LiAu3Cd (C2/c) by DFT-r2SCAN => twice the first moment of the Eliashberg function α²F(ω) in r2SCAN 65 meV², α²F-weighted log-average phonon energy from r2SCAN 8.8 meV
Ga3Zr (No. 139) by DFT-r2SCAN => twice the first moment of the Eliashberg function α²F(ω) in r2SCAN 97 meV², α²F-weighted log-average phonon energy from r2SCAN 14.4 meV, J_d (clean limit) 0.00 MA/cm²
AuSmAs2 (No. 62) by DFT-r2SCAN => twice the first moment of the Eliashberg function α²F(ω) in r2SCAN 60 meV², α²F-weighted log-average phonon energy from r2SCAN 12.0 meV
GaCaN (No. 129) by DFT-r2SCAN => twice the first moment of the Eliashberg function α²F(ω) in r2SCAN 208 meV², α²F-weighted log-average phonon energy from r2SCAN 16.4 meV
γ-CuTi (No. 129) by DFT-r2SCAN => twice the first moment of the Eliashberg function α²F(ω) in r2SCAN 183 meV², α²F-weighted log-average phonon energy from r2SCAN 20.0 meV
Al4Ca3Si6 (No. 164) by DFT-r2SCAN => twice the first moment of the Eliashberg function α²F(ω) in r2SCAN 262 meV², ω_ln 23.8 meV
Sc5O7 (No. 12) by DFT-r2SCAN => twice the first moment of the Eliashberg function α²F(ω) in r2SCAN 654 meV², α²F-weighted log-average phonon energy from r2SCAN 39.8 meV
Ca5Al9 (R-3m) by DFT-r2SCAN => twice the first moment of the Eliashberg function α²F(ω) in r2SCAN 225 meV², α²F-weighted log-average phonon energy from r2SCAN 23.0 meV
zeta-phase Ta4C3 by DFT-r2SCAN => twice the first moment of the Eliashberg function α²F(ω) in r2SCAN 513 meV², α²F-weighted log-average phonon energy from r2SCAN 24.1 meV
Sn5Pt3Ca2 (No. 36) by DFT-r2SCAN => twice the first moment of the Eliashberg function α²F(ω) in r2SCAN 47 meV², α²F-weighted log-average phonon energy from r2SCAN 10.6 meV
HgAg3 (No. 194) by DFT-r2SCAN => twice the first moment of the Eliashberg function α²F(ω) in r2SCAN 28 meV², α²F-weighted log-average phonon energy from r2SCAN 8.5 meV
La3B2N4 (No. 71) by DFT-r2SCAN => twice the first moment of the Eliashberg function α²F(ω) in r2SCAN 491 meV², α²F-weighted log-average phonon energy from r2SCAN 29.4 meV, J_d (clean limit) 0.00 MA/cm²
InHfCu2 (No. 225) by DFT-r2SCAN => twice the first moment of the Eliashberg function α²F(ω) in r2SCAN 56 meV², α²F-weighted log-average phonon energy from r2SCAN 11.8 meV
In3Zr (No. 139) by DFT-r2SCAN => twice the first moment of the Eliashberg function α²F(ω) in r2SCAN 49 meV², α²F-weighted log-average phonon energy from r2SCAN 12.7 meV, J_d (clean limit) 0.00 MA/cm²
InNi2Sc2 (No. 127) by DFT-r2SCAN => twice the first moment of the Eliashberg function α²F(ω) in r2SCAN 98 meV², α²F-weighted log-average phonon energy from r2SCAN 16.0 meV
ZnHf4N2 (No. 63) by DFT-r2SCAN => twice the first moment of the Eliashberg function α²F(ω) in r2SCAN 265 meV², α²F-weighted log-average phonon energy from r2SCAN 19.8 meV
Cd4AuAg5 (No. 2) by DFT-r2SCAN => twice the first moment of the Eliashberg function α²F(ω) in r2SCAN 33 meV², α²F-weighted log-average phonon energy from r2SCAN 8.8 meV
rock-salt hafnium(IV) carbide by DFT-r2SCAN => twice the first moment of the Eliashberg function α²F(ω) in r2SCAN 507 meV², ω_ln 38.5 meV
Pr4Ge2I3 (P-3m1) by DFT-r2SCAN => twice the first moment of the Eliashberg function α²F(ω) in r2SCAN 46 meV², α²F-weighted log-average phonon energy from r2SCAN 11.4 meV
Ho3IrB7 (Cmcm) by DFT-r2SCAN => twice the first moment of the Eliashberg function α²F(ω) in r2SCAN 733 meV², α²F-weighted log-average phonon energy from r2SCAN 36.8 meV
Cu6Zn2Ge (P-1) by DFT-r2SCAN => twice the first moment of the Eliashberg function α²F(ω) in r2SCAN 84 meV², α²F-weighted log-average phonon energy from r2SCAN 13.4 meV
Sn2CuK (No. 63) by DFT-r2SCAN => twice the first moment of the Eliashberg function α²F(ω) in r2SCAN 46 meV², α²F-weighted log-average phonon energy from r2SCAN 8.9 meV
Pt2HfCa (No. 123) by DFT-r2SCAN => twice the first moment of the Eliashberg function α²F(ω) in r2SCAN 48 meV², ω_ln 9.2 meV
Zr2CuSi4 (Cmcm) by DFT-r2SCAN => twice the first moment of the Eliashberg function α²F(ω) in r2SCAN 269 meV², ω_ln 26.8 meV
Cu3SeBr2 (No. 44) by DFT-r2SCAN => twice the first moment of the Eliashberg function α²F(ω) in r2SCAN 38 meV², ω_ln 8.1 meV
Sn2CaSr2N2 (No. 11) by DFT-r2SCAN => twice the first moment of the Eliashberg function α²F(ω) in r2SCAN 127 meV², α²F-weighted log-average phonon energy from r2SCAN 10.4 meV
NiGa5 (I4/mcm) by DFT-r2SCAN => twice the first moment of the Eliashberg function α²F(ω) in r2SCAN 86 meV², α²F-weighted log-average phonon energy from r2SCAN 13.3 meV
Sc6As5Se (No. 12) by DFT-r2SCAN => twice the first moment of the Eliashberg function α²F(ω) in r2SCAN 96 meV², α²F-weighted log-average phonon energy from r2SCAN 24.5 meV
V5C2 (No. 15) by DFT-r2SCAN => twice the first moment of the Eliashberg function α²F(ω) in r2SCAN 339 meV², α²F-weighted log-average phonon energy from r2SCAN 27.0 meV, J_d (clean limit) 0.00 MA/cm²
alpha′-InAg3 by DFT-r2SCAN => twice the first moment of the Eliashberg function α²F(ω) in r2SCAN 39 meV², α²F-weighted log-average phonon energy from r2SCAN 8.5 meV
Sc6As5S (No. 12) by DFT-r2SCAN => twice the first moment of the Eliashberg function α²F(ω) in r2SCAN 105 meV², α²F-weighted log-average phonon energy from r2SCAN 25.4 meV
PaAs2 (P4/nmm) by DFT-r2SCAN => twice the first moment of the Eliashberg function α²F(ω) in r2SCAN 64 meV², ω_ln 12.8 meV